DFT results

## Ca₂Pd₃Ge in R3̄m, No. 166, crystal structure from r2SCAN
HSE06 + Boltzmann transport with a constant mean free path results
remark: not checked against measurements
transverse orbital magnetoresistance Δρ/ρ (averaged over three axes, with field times mean free path at 100 T nm): 2.8 %
transverse orbital magnetoresistance Δρ/ρ (averaged over three axes, with field times mean free path at 1000 T nm): 60 %
longitudinal orbital magnetoresistance Δρ/ρ (averaged over three axes, with field times mean free path at 100 T nm): 1.5 %
longitudinal orbital magnetoresistance Δρ/ρ (averaged over three axes, with field times mean free path at 1000 T nm): 26 %

## RuAl₆ in Cmcm, No. 63, r²SCAN geometry, b < a < c setting
r²SCAN + SOC + Boltzmann transport with a constant mean free path results
remark: not checked against measurements
transverse orbital magnetoresistance Δρ/ρ (averaged over three axes, with field times mean free path at 100 T nm): 4.1 %
transverse orbital magnetoresistance Δρ/ρ (averaged over three axes, with field times mean free path at 1000 T nm): 110 %
longitudinal orbital magnetoresistance Δρ/ρ (averaged over three axes, with field times mean free path at 100 T nm): 1.8 %
longitudinal orbital magnetoresistance Δρ/ρ (averaged over three axes, with field times mean free path at 1000 T nm): 21 %

## CsCl-type YAl, crystal structure from r2SCAN
r²SCAN + SOC + Boltzmann transport with a constant mean free path results
remark: not checked against measurements
transverse orbital magnetoresistance Δρ/ρ (averaged over three axes, with field times mean free path at 100 T nm): 0.66 %
transverse orbital magnetoresistance Δρ/ρ (averaged over three axes, with field times mean free path at 1000 T nm): 39 %
longitudinal orbital magnetoresistance Δρ/ρ (averaged over three axes, with field times mean free path at 100 T nm): 0.070 %
longitudinal orbital magnetoresistance Δρ/ρ (averaged over three axes, with field times mean free path at 1000 T nm): 1.1 %

## face-centered cubic Al, crystal structure from r2SCAN
HSE06 + Boltzmann transport with a constant mean free path results
remark: not checked against measurements
transverse orbital magnetoresistance Δρ/ρ (averaged over three axes, with field times mean free path at 100 T nm): 0.89 %
transverse orbital magnetoresistance Δρ/ρ (averaged over three axes, with field times mean free path at 1000 T nm): 21 %
longitudinal orbital magnetoresistance Δρ/ρ (averaged over three axes, with field times mean free path at 100 T nm): 0.49 %
longitudinal orbital magnetoresistance Δρ/ρ (averaged over three axes, with field times mean free path at 1000 T nm): 9.2 %

## Al₂Ti in Cmmm, No. 65, r²SCAN geometry, a < c < b setting
r²SCAN + Boltzmann transport with a constant mean free path results
remark: not checked against measurements
transverse orbital magnetoresistance Δρ/ρ (averaged over three axes, with field times mean free path at 100 T nm): 2.6 %
transverse orbital magnetoresistance Δρ/ρ (averaged over three axes, with field times mean free path at 1000 T nm): 52 %
longitudinal orbital magnetoresistance Δρ/ρ (averaged over three axes, with field times mean free path at 100 T nm): 1.1 %
longitudinal orbital magnetoresistance Δρ/ρ (averaged over three axes, with field times mean free path at 1000 T nm): 17 %

## β-ZrSi in Cmcm, No. 63, r2SCAN-optimized geometry with lattice parameters c < a < b
PBEsol + Boltzmann transport with a constant mean free path results
remark: not checked against measurements
transverse orbital magnetoresistance Δρ/ρ (averaged over three axes, with field times mean free path at 100 T nm): 2.1 %
transverse orbital magnetoresistance Δρ/ρ (averaged over three axes, with field times mean free path at 1000 T nm): 58 %
longitudinal orbital magnetoresistance Δρ/ρ (averaged over three axes, with field times mean free path at 100 T nm): 1.5 %
longitudinal orbital magnetoresistance Δρ/ρ (averaged over three axes, with field times mean free path at 1000 T nm): 26 %

## LaRh₂P₂ in P4/nmm, No. 129, crystal structure from r2SCAN
LAK + Boltzmann transport with a constant mean free path results
remark: not checked against measurements
transverse orbital magnetoresistance Δρ/ρ (averaged over three axes, with field times mean free path at 100 T nm): 1.4 %
transverse orbital magnetoresistance Δρ/ρ (averaged over three axes, with field times mean free path at 1000 T nm): 39 %
longitudinal orbital magnetoresistance Δρ/ρ (averaged over three axes, with field times mean free path at 100 T nm): 0.83 %
longitudinal orbital magnetoresistance Δρ/ρ (averaged over three axes, with field times mean free path at 1000 T nm): 14 %

## CaAuCd in Pnma, No. 62, r²SCAN geometry, b < a < c setting
LAK + Boltzmann transport with a constant mean free path results
remark: not checked against measurements
transverse orbital magnetoresistance Δρ/ρ (averaged over three axes, with field times mean free path at 100 T nm): 3.1 %
transverse orbital magnetoresistance Δρ/ρ (averaged over three axes, with field times mean free path at 1000 T nm): 57 %
longitudinal orbital magnetoresistance Δρ/ρ (averaged over three axes, with field times mean free path at 100 T nm): 1.4 %
longitudinal orbital magnetoresistance Δρ/ρ (averaged over three axes, with field times mean free path at 1000 T nm): 20 %

## LuCuSi in P63/mmc, r2SCAN structure
PBEsol + Boltzmann transport with a constant mean free path results
remark: not checked against measurements
transverse orbital magnetoresistance Δρ/ρ (averaged over three axes, with field times mean free path at 100 T nm): 2.2 %
transverse orbital magnetoresistance Δρ/ρ (averaged over three axes, with field times mean free path at 1000 T nm): 63 %
longitudinal orbital magnetoresistance Δρ/ρ (averaged over three axes, with field times mean free path at 100 T nm): 0.48 %
longitudinal orbital magnetoresistance Δρ/ρ (averaged over three axes, with field times mean free path at 1000 T nm): 9.5 %

## rock-salt ScS in Fm-3m, r2SCAN structure
HSE06 + Boltzmann transport with a constant mean free path results
remark: not checked against measurements
transverse orbital magnetoresistance Δρ/ρ (averaged over three axes, with field times mean free path at 100 T nm): 0.73 %
transverse orbital magnetoresistance Δρ/ρ (averaged over three axes, with field times mean free path at 1000 T nm): 11 %
longitudinal orbital magnetoresistance Δρ/ρ (averaged over three axes, with field times mean free path at 100 T nm): 0.45 %
longitudinal orbital magnetoresistance Δρ/ρ (averaged over three axes, with field times mean free path at 1000 T nm): 3.7 %

## TaReSi in Ima2, No. 46, r2SCAN-optimized geometry with lattice parameters c < a < b
PBEsol + Boltzmann transport with a constant mean free path results
remark: not checked against measurements
transverse orbital magnetoresistance Δρ/ρ (averaged over three axes, with field times mean free path at 100 T nm): 1.7 %
transverse orbital magnetoresistance Δρ/ρ (averaged over three axes, with field times mean free path at 1000 T nm): 58 %
longitudinal orbital magnetoresistance Δρ/ρ (averaged over three axes, with field times mean free path at 100 T nm): 0.46 %
longitudinal orbital magnetoresistance Δρ/ρ (averaged over three axes, with field times mean free path at 1000 T nm): 9.5 %

## HfIrSn in P6̄2m, No. 189, crystal structure from r2SCAN
LAK + Boltzmann transport with a constant mean free path results
remark: not checked against measurements
transverse orbital magnetoresistance Δρ/ρ (averaged over three axes, with field times mean free path at 100 T nm): 1.0 %
transverse orbital magnetoresistance Δρ/ρ (averaged over three axes, with field times mean free path at 1000 T nm): 43 %
longitudinal orbital magnetoresistance Δρ/ρ (averaged over three axes, with field times mean free path at 100 T nm): 0.43 %
longitudinal orbital magnetoresistance Δρ/ρ (averaged over three axes, with field times mean free path at 1000 T nm): 10 %

## Pd₅HgSe in P4/mmm, No. 123, crystal structure from r2SCAN
PBEsol + Boltzmann transport with a constant mean free path results
remark: not checked against measurements
transverse orbital magnetoresistance Δρ/ρ (averaged over three axes, with field times mean free path at 100 T nm): 2.5 %
transverse orbital magnetoresistance Δρ/ρ (averaged over three axes, with field times mean free path at 1000 T nm): 54 %
longitudinal orbital magnetoresistance Δρ/ρ (averaged over three axes, with field times mean free path at 100 T nm): 0.67 %
longitudinal orbital magnetoresistance Δρ/ρ (averaged over three axes, with field times mean free path at 1000 T nm): 15 %

## SrIrIn₂ in Cmcm, No. 63, r²SCAN geometry, a < c < b setting
PBEsol + Boltzmann transport with a constant mean free path results
remark: not checked against measurements
transverse orbital magnetoresistance Δρ/ρ (averaged over three axes, with field times mean free path at 100 T nm): 2.5 %
transverse orbital magnetoresistance Δρ/ρ (averaged over three axes, with field times mean free path at 1000 T nm): 56 %
longitudinal orbital magnetoresistance Δρ/ρ (averaged over three axes, with field times mean free path at 100 T nm): 0.87 %
longitudinal orbital magnetoresistance Δρ/ρ (averaged over three axes, with field times mean free path at 1000 T nm): 17 %

## LaRhIn₅ in P4/mmm, No. 123, crystal structure from r2SCAN
HSE06 + Boltzmann transport with a constant mean free path results
remark: not checked against measurements
transverse orbital magnetoresistance Δρ/ρ (averaged over three axes, with field times mean free path at 100 T nm): 1.9 %
transverse orbital magnetoresistance Δρ/ρ (averaged over three axes, with field times mean free path at 1000 T nm): 39 %
longitudinal orbital magnetoresistance Δρ/ρ (averaged over three axes, with field times mean free path at 100 T nm): 0.62 %
longitudinal orbital magnetoresistance Δρ/ρ (averaged over three axes, with field times mean free path at 1000 T nm): 10 %

## Ni₂HfSb in P6₃/mmc, No. 194, crystal structure from r2SCAN
r²SCAN + Boltzmann transport with a constant mean free path results
remark: not checked against measurements
transverse orbital magnetoresistance Δρ/ρ (averaged over three axes, with field times mean free path at 100 T nm): 1.5 %
transverse orbital magnetoresistance Δρ/ρ (averaged over three axes, with field times mean free path at 1000 T nm): 35 %
longitudinal orbital magnetoresistance Δρ/ρ (averaged over three axes, with field times mean free path at 100 T nm): 0.44 %
longitudinal orbital magnetoresistance Δρ/ρ (averaged over three axes, with field times mean free path at 1000 T nm): 11 %

## Rh₅B₄ in P6₃/mmc, No. 194, crystal structure from r2SCAN
r²SCAN + SOC + Boltzmann transport with a constant mean free path results
remark: not checked against measurements
transverse orbital magnetoresistance Δρ/ρ (averaged over three axes, with field times mean free path at 100 T nm): 3.1 %
transverse orbital magnetoresistance Δρ/ρ (averaged over three axes, with field times mean free path at 1000 T nm): 75 %
longitudinal orbital magnetoresistance Δρ/ρ (averaged over three axes, with field times mean free path at 100 T nm): 0.99 %
longitudinal orbital magnetoresistance Δρ/ρ (averaged over three axes, with field times mean free path at 1000 T nm): 15 %

## Zr₂PbC MAX phase, crystal structure from r2SCAN
r²SCAN + SOC + Boltzmann transport with a constant mean free path results
remark: not checked against measurements
transverse orbital magnetoresistance Δρ/ρ (averaged over three axes, with field times mean free path at 100 T nm): 3.0 %
transverse orbital magnetoresistance Δρ/ρ (averaged over three axes, with field times mean free path at 1000 T nm): 88 %
longitudinal orbital magnetoresistance Δρ/ρ (averaged over three axes, with field times mean free path at 100 T nm): 0.55 %
longitudinal orbital magnetoresistance Δρ/ρ (averaged over three axes, with field times mean free path at 1000 T nm): 11 %

## Pt₃Ga in I4/mcm, No. 140, crystal structure from r2SCAN
r²SCAN + SOC + Boltzmann transport with a constant mean free path results
remark: not checked against measurements; the lattice has imaginary phonons at 295 K in one or more functionals
transverse orbital magnetoresistance Δρ/ρ (averaged over three axes, with field times mean free path at 100 T nm): 0.74 %
transverse orbital magnetoresistance Δρ/ρ (averaged over three axes, with field times mean free path at 1000 T nm): 27 %
longitudinal orbital magnetoresistance Δρ/ρ (averaged over three axes, with field times mean free path at 100 T nm): 0.46 %
longitudinal orbital magnetoresistance Δρ/ρ (averaged over three axes, with field times mean free path at 1000 T nm): 17 %

## TiPdGe in Pnma, No. 62, r²SCAN geometry, b < a < c setting
LAK + Boltzmann transport with a constant mean free path results
remark: not checked against measurements; its Fermi surface is small, so slight doping could change this greatly
transverse orbital magnetoresistance Δρ/ρ (averaged over three axes, with field times mean free path at 100 T nm): 6.0 %
transverse orbital magnetoresistance Δρ/ρ (averaged over three axes, with field times mean free path at 1000 T nm): 210 %
longitudinal orbital magnetoresistance Δρ/ρ (averaged over three axes, with field times mean free path at 100 T nm): 0.95 %
longitudinal orbital magnetoresistance Δρ/ρ (averaged over three axes, with field times mean free path at 1000 T nm): 17 %

## BaNb₇O₉ in P4/mmm, No. 123, crystal structure from r2SCAN
HSE06 + Boltzmann transport with a constant mean free path results
remark: not checked against measurements
transverse orbital magnetoresistance Δρ/ρ (averaged over three axes, with field times mean free path at 100 T nm): 2.5 %
transverse orbital magnetoresistance Δρ/ρ (averaged over three axes, with field times mean free path at 1000 T nm): 83 %
longitudinal orbital magnetoresistance Δρ/ρ (averaged over three axes, with field times mean free path at 100 T nm): 1.4 %
longitudinal orbital magnetoresistance Δρ/ρ (averaged over three axes, with field times mean free path at 1000 T nm): 25 %

## Mo3B2 in P4/mbm, r2SCAN structure
r²SCAN + Boltzmann transport with a constant mean free path results
remark: not checked against measurements
transverse orbital magnetoresistance Δρ/ρ (averaged over three axes, with field times mean free path at 100 T nm): 1.9 %
transverse orbital magnetoresistance Δρ/ρ (averaged over three axes, with field times mean free path at 1000 T nm): 34 %
longitudinal orbital magnetoresistance Δρ/ρ (averaged over three axes, with field times mean free path at 100 T nm): 0.78 %
longitudinal orbital magnetoresistance Δρ/ρ (averaged over three axes, with field times mean free path at 1000 T nm): 13 %

## GaTa4Se8 in F-43m, r2SCAN structure
r²SCAN + SOC + Boltzmann transport with a constant mean free path results
remark: not checked against measurements
transverse orbital magnetoresistance Δρ/ρ (averaged over three axes, with field times mean free path at 100 T nm): 0.91 %
transverse orbital magnetoresistance Δρ/ρ (averaged over three axes, with field times mean free path at 1000 T nm): 32 %
longitudinal orbital magnetoresistance Δρ/ρ (averaged over three axes, with field times mean free path at 100 T nm): 0.32 %
longitudinal orbital magnetoresistance Δρ/ρ (averaged over three axes, with field times mean free path at 1000 T nm): 5.6 %

## Ag₂BiO₃ in Pnna, No. 52, relaxed using the r2SCAN functional, a the shortest axis and c the longest
PBEsol + Boltzmann transport with a constant mean free path results
remark: not checked against measurements; its Fermi surface is small, so slight doping could change this greatly
transverse orbital magnetoresistance Δρ/ρ (averaged over three axes, with field times mean free path at 100 T nm): 5.3 %
transverse orbital magnetoresistance Δρ/ρ (averaged over three axes, with field times mean free path at 1000 T nm): 140 %
longitudinal orbital magnetoresistance Δρ/ρ (averaged over three axes, with field times mean free path at 100 T nm): 3.2 %
longitudinal orbital magnetoresistance Δρ/ρ (averaged over three axes, with field times mean free path at 1000 T nm): 39 %